First-principles data

At the Boltzmann transport at a constant relaxation time (r2SCAN's bands fitted to HSE06's, with spin-orbit coupling) level, Mg3BiSb5 in I2_12_12_1 (temperature: 900, bands: hse06) shows an intrinsic (undoped) thermoelectric power at 900 K of -313 μV K⁻¹. At the Boltzmann transport at a constant relaxation time (r2SCAN's bands fitted to HSE06's, with spin-orbit coupling) level, TlGaTeS in Fmmm (temperature: 900, bands: hse06) shows an intrinsic (undoped) thermoelectric power at 900 K of -23 μV K⁻¹. According to Boltzmann transport at a constant relaxation time (r2SCAN's bands fitted to HSE06's, with spin-orbit coupling), ordered PtSn0.5Si0.5Se in R3 (temperature: 900, bands: hse06) has an intrinsic (undoped) thermoelectric power at 900 K of 353 μV K⁻¹. According to Boltzmann transport at a constant relaxation time (r2SCAN's bands fitted to HSE06's, without spin-orbit coupling), La3Au3Bi4 in I-43d (temperature: 900, bands: hse06) has an intrinsic (undoped) thermoelectric power at 900 K of -320 μV K⁻¹.